{"compound": "α-In2Se3-structured bilayer Al2Se3 with cation coordination 6-4-4-6 and site sequence AcBbA BcCaB from bottom to top", "system": "site order: bottom to top, uppercase = anion", "method": "rev-vdW-DF2", "remark": "not checked against measurements", "valence band maximum relative to the vacuum above [eV]": -6.629, "conduction band minimum relative to the vacuum above [eV]": -5.102}
{"compound": "parallel bilayer of H-WTe2 on ZrS2 in AbC BcB stacking", "system": "bottom-up stacking notation, uppercase anions, strained into a commensurate 1×1 cell", "method": "rev-vdW-DF2 with spin-orbit coupling", "remark": "not checked against measurements; rough, as the gap is nearly or fully closed", "valence band maximum relative to the vacuum above (at K) [eV]": -4.700, "share of the valence band maximum on layer 1 from the bottom [%]": 0.00, "share of the valence band maximum on layer 2 from the bottom [%]": 100, "conduction band minimum relative to the vacuum above (at M) [eV]": -4.938, "share of the conduction band minimum on layer 1 from the bottom [%]": 97, "share of the conduction band minimum on layer 2 from the bottom [%]": 3}
{"compound": "monolayer HfSe2 on a polar monolayer of α-In2Se3-type Al2Se3", "system": "1×1 on 1×1 cells, the polar layer strained to fit, the polar layer's dipole away from HfSe2, which lies on its sixfold side", "method": "r²SCAN+rVV10", "remark": "not checked against measurements", "valence band maximum relative to the vacuum above (at Γ) [eV]": -5.916, "share of the valence band maximum on layer 1 from the bottom [%]": 0.00, "share of the valence band maximum on layer 2 from the bottom [%]": 100, "conduction band minimum relative to the vacuum above (at M) [eV]": -5.015, "share of the conduction band minimum on layer 1 from the bottom [%]": 12, "share of the conduction band minimum on layer 2 from the bottom [%]": 88}
{"compound": "an antiparallel bilayer of MgBr2 on ZrSe2 in AbC AcB stacking", "system": "sites lettered from the bottom, anions in capitals, strained to a common lattice", "method": "rev-vdW-DF2 with spin-orbit coupling", "remark": "not checked against measurements", "valence band maximum relative to the vacuum above (at Γ) [eV]": -5.505, "share of the valence band maximum on layer 1 from the bottom [%]": 100, "share of the valence band maximum on layer 2 from the bottom [%]": 0.00, "conduction band minimum relative to the vacuum above (at M) [eV]": -5.173, "share of the conduction band minimum on layer 1 from the bottom [%]": 100, "share of the conduction band minimum on layer 2 from the bottom [%]": 0.00}
{"compound": "2L WSSe (SeWS–SWSe, AbA BcB stacking)", "system": "ε_xx = ε_yy = +2%, atomic planes listed from the bottom, A/B/C for anions and a/b/c for cations", "method": "r²SCAN+rVV10", "remark": "not checked against measurements", "valence band maximum relative to the vacuum above (at Γ) [eV]": -4.692, "share of the valence band maximum on layer 1 from the bottom [%]": 46, "share of the valence band maximum on layer 2 from the bottom [%]": 54, "conduction band minimum relative to the vacuum above (at K) [eV]": -3.891, "share of the conduction band minimum on layer 1 from the bottom [%]": 100, "share of the conduction band minimum on layer 2 from the bottom [%]": 0.00}
{"compound": "a parallel bilayer of H-WTe2 on GaS in AbbA CaC stacking", "system": "sites lettered from the bottom, anions in capitals, strained to a common lattice", "method": "r²SCAN+rVV10", "remark": "not checked against measurements", "valence band maximum relative to the vacuum above (at K) [eV]": -4.911, "share of the valence band maximum on layer 1 from the bottom [%]": 0.00, "share of the valence band maximum on layer 2 from the bottom [%]": 100, "conduction band minimum relative to the vacuum above (at K) [eV]": -3.788, "share of the conduction band minimum on layer 1 from the bottom [%]": 0.00, "share of the conduction band minimum on layer 2 from the bottom [%]": 100}
{"compound": "bilayer of BiTeCl (Te-Bi-Cl from the bottom) in AbC AbC stacking", "system": "site order: bottom to top, uppercase = anion", "method": "optB86b-vdW", "remark": "not checked against measurements", "valence band maximum relative to the vacuum above [eV]": -6.990, "conduction band minimum relative to the vacuum above [eV]": -6.053}
{"compound": "bilayer of BiTeBr (Te-Bi-Br from the bottom) on BiTeBr (Br-Bi-Te from the bottom) in AcB CbA stacking", "system": "site order: bottom to top, uppercase = anion", "method": "optB86b-vdW", "remark": "not checked against measurements", "valence band maximum relative to the vacuum above [eV]": -6.270, "conduction band minimum relative to the vacuum above [eV]": -4.973}
{"compound": "vertically stacked bilayer of HfSSe over HfSe2 (HfSSe ordered S-Hf-Se from below) in AbC AbC stacking", "system": "bottom-up stacking notation, uppercase anions, strained into a commensurate 1×1 cell", "method": "r²SCAN+rVV10", "remark": "not checked against measurements", "valence band maximum relative to the vacuum above (at Γ) [eV]": -5.862, "share of the valence band maximum on layer 1 from the bottom [%]": 99, "share of the valence band maximum on layer 2 from the bottom [%]": 1, "conduction band minimum relative to the vacuum above (at M) [eV]": -5.065, "share of the conduction band minimum on layer 1 from the bottom [%]": 71, "share of the conduction band minimum on layer 2 from the bottom [%]": 29}
{"compound": "bilayer of PtSSe (S-Pt-Se from the bottom) on PtSSe (Se-Pt-S from the bottom) in AcB CaB stacking", "system": "site order: bottom to top, uppercase = anion", "method": "optB86b-vdW", "remark": "not checked against measurements", "valence band maximum relative to the vacuum above [eV]": -5.163, "conduction band minimum relative to the vacuum above [eV]": -4.517}
{"compound": "bilayer of MoSiGeN4 (N-Ge-N-Mo-N-Si-N from the bottom) on MoSi2N4 in AbBcBbA BcCaCcB stacking", "system": "bottom-up stacking notation, uppercase anions, strained into a commensurate 1×1 cell", "method": "rev-vdW-DF2 with spin-orbit coupling", "remark": "not checked against measurements", "valence band maximum relative to the vacuum above (at Γ) [eV]": -4.795, "share of the valence band maximum on layer 1 from the bottom [%]": 98, "share of the valence band maximum on layer 2 from the bottom [%]": 2, "conduction band minimum relative to the vacuum above (at K) [eV]": -3.946, "share of the conduction band minimum on layer 1 from the bottom [%]": 0.00, "share of the conduction band minimum on layer 2 from the bottom [%]": 100}
{"compound": "a bilayer of HfSSe (S-Hf-Se from the bottom) on ZrS2 in AbC AcB stacking", "system": "sites lettered from the bottom, anions in capitals, strained to a common lattice", "method": "optB86b-vdW", "remark": "not checked against measurements", "valence band maximum relative to the vacuum above [eV]": -5.848, "conduction band minimum relative to the vacuum above [eV]": -5.394}
{"compound": "single layer of NbOI2-structured TaOClBr with Cl and Br alternating on the bridging sites and the metal atoms paired across Cl", "system": "structure relaxed starting from a polar configuration", "method": "DFT (LDA)", "remark": "not checked against measurements; it has no polar well", "valence band maximum relative to the vacuum above [eV]": -5.749, "conduction band minimum relative to the vacuum above [eV]": -4.972}
{"compound": "a bilayer of ZrSSe (Se-Zr-S from the bottom) on ZrS2 in AbC BaC stacking", "system": "sites lettered from the bottom, anions in capitals, strained to a common lattice", "method": "r²SCAN+rVV10", "remark": "not checked against measurements", "valence band maximum relative to the vacuum above (at Γ) [eV]": -6.160, "share of the valence band maximum on layer 1 from the bottom [%]": 0.00, "share of the valence band maximum on layer 2 from the bottom [%]": 100, "conduction band minimum relative to the vacuum above (at M) [eV]": -5.251, "share of the conduction band minimum on layer 1 from the bottom [%]": 96, "share of the conduction band minimum on layer 2 from the bottom [%]": 4}
{"compound": "monolayer PbSnSeTe adopting the SnS structure, with Sn and Se located above Pb and Te", "system": "structure relaxed starting from a polar configuration", "method": "DFT (LDA)", "remark": "not checked against measurements", "valence band maximum relative to the vacuum above [eV]": -4.631, "conduction band minimum relative to the vacuum above [eV]": -3.799}
{"compound": "1L-SnS2 on polar 1L-CuGaP2Se6", "system": "cells: √3×√3 on 1×1, rotation: 30°, strained to fit: polar layer, its dipole: toward SnS2, its contact side: with Cu", "method": "HSE06 on r²SCAN+rVV10 geometries", "remark": "not checked against measurements", "valence band maximum relative to the vacuum above (at Γ in the supercell's folded zone) [eV]": -6.147, "share of the valence band maximum on layer 1 from the bottom [%]": 99, "share of the valence band maximum on layer 2 from the bottom [%]": 1, "conduction band minimum relative to the vacuum above (at M in the supercell's folded zone) [eV]": -4.921, "share of the conduction band minimum on layer 1 from the bottom [%]": 4, "share of the conduction band minimum on layer 2 from the bottom [%]": 96}
{"compound": "monolayer MgCl2 on monolayer PtSe2 in antiparallel AbC AcB stacking", "system": "bottom-up stacking notation, uppercase anions, strained into a commensurate 1×1 cell", "method": "HSE06 on r²SCAN+rVV10 geometries", "remark": "not checked against measurements", "valence band maximum relative to the vacuum above (at Γ) [eV]": -5.881, "share of the valence band maximum on layer 1 from the bottom [%]": 100, "share of the valence band maximum on layer 2 from the bottom [%]": 0.00, "conduction band minimum relative to the vacuum above (at 0.44 of the way from Γ to M) [eV]": -3.976, "share of the conduction band minimum on layer 1 from the bottom [%]": 99, "share of the conduction band minimum on layer 2 from the bottom [%]": 1}
{"compound": "polar monolayer CuInP2S6 carrying a H-WTe2 monolayer on top", "system": "√3×√3 on 1×1 cells, rotated by 30°, the polar layer strained to fit, the polar layer's dipole away from H-WTe2, which lies on its side without the Cu", "method": "optB86b-vdW", "remark": "not checked against measurements", "valence band maximum relative to the vacuum above [eV]": -4.873, "conduction band minimum relative to the vacuum above [eV]": -4.600}
{"compound": "antiparallel AbbA BaaB stacking of bilayer GaSe-prototype InS", "system": "site order: bottom to top, uppercase = anion", "method": "rev-vdW-DF2", "remark": "not checked against measurements", "valence band maximum relative to the vacuum above [eV]": -6.324, "conduction band minimum relative to the vacuum above [eV]": -5.017}
{"compound": "an antiparallel bilayer of boron phosphide in Ab Ba stacking", "system": "sites lettered from the bottom, anions in capitals", "method": "rev-vdW-DF2 with spin-orbit coupling", "remark": "not checked against measurements", "valence band maximum relative to the vacuum above (at 0.94 of the way from Γ to K) [eV]": -5.288, "share of the valence band maximum on layer 1 from the bottom [%]": 50, "share of the valence band maximum on layer 2 from the bottom [%]": 50, "conduction band minimum relative to the vacuum above (at 0.82 of the way from M to K) [eV]": -4.393, "share of the conduction band minimum on layer 1 from the bottom [%]": 50, "share of the conduction band minimum on layer 2 from the bottom [%]": 50}
{"compound": "4-layer GaSe in the AbbA-BccB-AbbA-BaaB stacking order", "system": "site order: bottom to top, uppercase = anion", "method": "r²SCAN+rVV10", "remark": "not checked against measurements", "valence band maximum relative to the vacuum above (at 0.07 of the way from Γ to K) [eV]": -5.489, "share of the valence band maximum on layer 1 from the bottom [%]": 15, "share of the valence band maximum on layer 2 from the bottom [%]": 37, "share of the valence band maximum on layer 3 from the bottom [%]": 35, "share of the valence band maximum on layer 4 from the bottom [%]": 13, "conduction band minimum relative to the vacuum above (at Γ) [eV]": -3.776}
{"compound": "bilayer of α-In2Se3-type Al2Te3 (fourfold side down) in AbBcA BcCaB stacking", "system": "site order: bottom to top, uppercase = anion", "method": "r²SCAN+rVV10", "remark": "not checked against measurements; rough, as the gap is nearly or fully closed", "valence band maximum relative to the vacuum above (at 0.26 of the way from Γ to M) [eV]": -5.854, "share of the valence band maximum on layer 1 from the bottom [%]": 0.00, "share of the valence band maximum on layer 2 from the bottom [%]": 100, "conduction band minimum relative to the vacuum above (at 0.96 of the way from Γ to M) [eV]": -5.798, "share of the conduction band minimum on layer 1 from the bottom [%]": 97, "share of the conduction band minimum on layer 2 from the bottom [%]": 3}
{"compound": "SnSSe-on-PtSe2 bilayer, AbC BcA stacked, with the SnSSe layer ordered S-Sn-Se upward", "system": "bottom-up stacking notation, uppercase anions, strained into a commensurate 1×1 cell", "method": "optB86b-vdW", "remark": "not checked against measurements", "valence band maximum relative to the vacuum above [eV]": -5.528, "conduction band minimum relative to the vacuum above [eV]": -5.235}
{"compound": "a 5-layer stack of H-MoTe2 in AbA BcB AbA BcB CaC stacking", "system": "sites lettered from the bottom, anions in capitals", "method": "rev-vdW-DF2", "remark": "not checked against measurements", "valence band maximum relative to the vacuum above [eV]": -5.060, "conduction band minimum relative to the vacuum above [eV]": -4.248}
{"compound": "an α-In2Se3-type monolayer of In2S2Se (S-In-S-In-Se from the bottom)", "system": "the polar form is the one with its fourfold metal below, in the reversed form with its fourfold metal above, on the polar form's lattice", "method": "HSE06 on r²SCAN+rVV10 geometries", "remark": "not checked against measurements", "valence band maximum relative to the vacuum above (at 0.33 of the way from Γ to M) [eV]": -6.007, "conduction band minimum relative to the vacuum above (at Γ) [eV]": -3.680}
{"compound": "a bilayer of WSiGeN4 (N-Si-N-W-N-Ge-N from the bottom) on MoSi2N4 in AbBcBbA CaAbAaC stacking", "system": "sites lettered from the bottom, anions in capitals, strained to a common lattice", "method": "HSE06 on r²SCAN+rVV10 geometries", "remark": "not checked against measurements", "valence band maximum relative to the vacuum above (at Γ) [eV]": -6.001, "share of the valence band maximum on layer 1 from the bottom [%]": 1, "share of the valence band maximum on layer 2 from the bottom [%]": 99, "conduction band minimum relative to the vacuum above (at K) [eV]": -4.328, "share of the conduction band minimum on layer 1 from the bottom [%]": 100, "share of the conduction band minimum on layer 2 from the bottom [%]": 0.00}
{"compound": "a bilayer of GaSe-type GaInS2 (S-In-Ga-S from the bottom) on GaSe-type GaInS2 (S-Ga-In-S from the bottom) in AbbA BaaB stacking", "system": "sites lettered from the bottom, anions in capitals", "method": "optB86b-vdW", "remark": "not checked against measurements", "valence band maximum relative to the vacuum above [eV]": -6.066, "conduction band minimum relative to the vacuum above [eV]": -4.564}
{"compound": "a bilayer of ZrSSe (S-Zr-Se from the bottom) on ZrSe2 in AbC BcA stacking", "system": "sites lettered from the bottom, anions in capitals, strained to a common lattice", "method": "rev-vdW-DF2 with spin-orbit coupling", "remark": "not checked against measurements; rough, as the gap is nearly or fully closed", "valence band maximum relative to the vacuum above (at Γ) [eV]": -5.606, "share of the valence band maximum on layer 1 from the bottom [%]": 99, "share of the valence band maximum on layer 2 from the bottom [%]": 1, "conduction band minimum relative to the vacuum above (at M) [eV]": -5.542, "share of the conduction band minimum on layer 1 from the bottom [%]": 67, "share of the conduction band minimum on layer 2 from the bottom [%]": 33}
{"compound": "bilayer of boron phosphide on WSSe (S-W-Se from the bottom) in AbA Bc stacking", "system": "bottom-up stacking notation, uppercase anions, strained into a commensurate 1×1 cell", "method": "rev-vdW-DF2", "remark": "not checked against measurements", "valence band maximum relative to the vacuum above [eV]": -5.254, "conduction band minimum relative to the vacuum above [eV]": -4.436}
{"compound": "parallel AbC BccB stacking of a GaSe-prototype InS layer on a SnSe2 layer", "system": "bottom-up stacking notation, uppercase anions, strained into a commensurate 1×1 cell", "method": "rev-vdW-DF2 with spin-orbit coupling", "remark": "not checked against measurements", "valence band maximum relative to the vacuum above (at Γ) [eV]": -6.148, "share of the valence band maximum on layer 1 from the bottom [%]": 100, "share of the valence band maximum on layer 2 from the bottom [%]": 0.00, "conduction band minimum relative to the vacuum above (at M) [eV]": -5.493, "share of the conduction band minimum on layer 1 from the bottom [%]": 96, "share of the conduction band minimum on layer 2 from the bottom [%]": 4}
{"compound": "4-layer GaS stack in AbbA BccB CaaC BccB stacking order", "system": "site order: bottom to top, uppercase = anion", "method": "rev-vdW-DF2", "remark": "not checked against measurements", "valence band maximum relative to the vacuum above [eV]": -5.906, "conduction band minimum relative to the vacuum above [eV]": -4.174}
{"compound": "monolayer MgBr2 on monolayer HfSe2 in antiparallel AbC BaC stacking", "system": "bottom-up stacking notation, uppercase anions, strained into a commensurate 1×1 cell", "method": "rev-vdW-DF2 with spin-orbit coupling", "remark": "not checked against measurements", "valence band maximum relative to the vacuum above (at Γ) [eV]": -5.480, "share of the valence band maximum on layer 1 from the bottom [%]": 100, "share of the valence band maximum on layer 2 from the bottom [%]": 0.00, "conduction band minimum relative to the vacuum above (at M) [eV]": -5.059, "share of the conduction band minimum on layer 1 from the bottom [%]": 100, "share of the conduction band minimum on layer 2 from the bottom [%]": 0.00}